Crystal; Space group; Case; Theory; Remark; Result
rock salt-structured tantalum nitride (001)–copper(001) interface; -; -; r²SCAN+rVV10; -; "contact angle 77.1 degrees; spacing 2.27 Å"
CaC2; I4/mmm; -; r²SCAN+rVV10; -; "work of adhesion to Ag(111) by r2SCAN+rVV10 0.72 J/m²; energy of the interface with Ag(111) by r2SCAN+rVV10 1.03 J/m²; wetting ratio with Ag(111) by r2SCAN+rVV10 0.31"
BaO-terminated barium stannate (001)–gold(111) interface; -; -; r²SCAN+rVV10; -; spacing 2.91 Å
tetragonal potassium tetrafluoroaluminate (001) with a hexagonal tungsten mononitride (0001) overlayer, fit 2; -; -; r²SCAN+rVV10 with HSE06 band edges; this method failed a lab check: a barrier's change between two metals on one substrate; "electron barrier 8.28 eV; hole barrier 1.42 eV"
V3Sn; Cmcm; -; r2SCAN; -; "largest atomic moment 1.34 μB; magnetisation 0.10 T; size of the spin polarisation at Fermi level 24 %; lead of parallel spins over the best other order -41 meV per magnetic atom"
hexagonal yttrium fluorosulfide (10-10) with a cubic TmTl(100) overlayer; -; -; r²SCAN+rVV10 with HSE06 band edges; "this method failed a lab check: a barrier's change between two metals on one substrate; 4f levels left out"; "electron barrier 0.0795 eV; hole barrier 3.45 eV"
tetragonal barium titanate (100)/orthorhombic PdP2O6(210) junction; -; -; r²SCAN+rVV10 with HSE06 band edges; -; "valence offset (film less substrate) 1.57 eV; conduction offset (film less substrate) 0.903 eV"
cubic cobalt(111) covered by titanium disilicide (010) (Fddd); -; -; r²SCAN+rVV10; -; "work of separation 4.01 J/m²; shortest distance across 2.33 Å; contact potential -0.578 eV"
Fe5SiB2; I4/mcm; double counting: fixed, kelvin: 600; r²SCAN+DMFT at 600 K with a fixed double counting; -; magnetic ions' share of the states at the poorer edge of the gap by DMFT, taken as 0 if there is no gap or a wide band sets it 0.00 %
cubic barium stannate (100) covered by tetragonal barium calcium tungstate (001); -; -; r²SCAN+rVV10; -; "work of separation 3.00 J/m²; shortest distance across 1.98 Å; interface dipole -1.89 eV"
β-Ga2O3/β-(InxGa1−x)2O3 (x = 0.125) heterostructure, strained to β-Al0.5In0.5GaO3 (010); -; -; a dielectric-dependent hybrid+SOC; -; "electron barrier from the first layer into the second -0.166 eV; theoretical first layer's gap 4.80 eV; theoretical second layer's gap 4.71 eV"
rhombohedral Bi2Te2Se(0001) covered by tetragonal molybdenum disilicide (110); -; -; r²SCAN+rVV10; -; "shortest distance across 2.76 Å; interface dipole -0.156 eV"